PBEsol predicts that the (010) surface of M'-YTaO4 (P2/c) (5.4 Å film) has an EA of 3.05 eV.
rSCAN gives ordered Al1.5In0.5BN3 (P1, triclinic) a computed max. energy gap near EF of 3.690 eV and a computed E_LUMO − E_HOMO of 3.690 eV.
HSE06 gives an atomically thin sheet of lead tin sulfide (PbSnS2) (P2_1/m, monoclinic) (1 monolayer) (remark: doubtful) an ionization potential (IP) of 5.08 eV.
HSEsol gives an ordered Sc0.5In0.5N(010) slab (C2/m, monoclinic) (8.0 Å thick layer) an EA of 4.11 eV.
PBE predicts that the (100) surface of TiRuO4 (P-421m) (9.3 Å film) has a surface energy γ of 1.06 J m⁻².
As measured, W (Im-3m) has a mean surface energy of 2.8 J/m² (crystal-vapor). EAM (force field) gives a W(110) slab (17.9 Å thick layer) a surface energy γ of 2.31 J m⁻².
SevenNet-l3i5+D3(BJ) (machine-learned potential) gives aluminum indium gallium arsenide (AlIn2Ga3As6) (P31m, trigonal) a max. Γ phonon freq. (computed cell) of 348.9 cm-1 and an energy relative to the composition-weighted average of InGaAs2 and AlGaAs2 in their P3m1 forms of -5.995 meV atom⁻¹.
r2SCAN predicts that Cu substituting for Mn in cubic CsMnF3 (Pm-3m) (1 in 6) has an a-axis lattice constant of 4.297 angstrom, a ⟨d⟩ from the doped site to its 6 NNs of 2.159 angstrom and a relative change in volume per atom of -1.476 %.
PBEsol gives a VTiGeSi3(100) slab (C2, monoclinic) (4.1 Å thick layer) an average nearest-neighbour interatomic distance of 2.492 angstrom, an extent of the slab's atomic coordinates along the surface normal of 2.640 angstrom and a smallest interatomic separation of 2.473 angstrom.
PET-OMat-S (machine-learned potential) gives a neutral S vacancy in tetragonal SiS2 (I-42d) (24-atom cell, Si-rich) a defect formation energy of 1.26 eV.
vdW-DF2 gives a neutral sulfur-on-platinum antisite defect (S(Pt)) in a sheet of hafnium zirconium platinum sulfide (HfZrPtS6) (36-atom supercell) (remark: doubtful) an ionization potential (IP) of 6.49 eV.
PBE predicts that a neutral missing cadmium atom (V(Cd)) in cadmium zinc selenide (CdZn2Se3) (P3m1, trigonal) (24-atom supercell) (remark: doubtful: the moment doesn't fit the electron count, so bands are partly filled on this k-mesh) has a total spin moment per cell of 0.778 μB and a largest local magnetic moment (spin contribution) of 0.073 μB.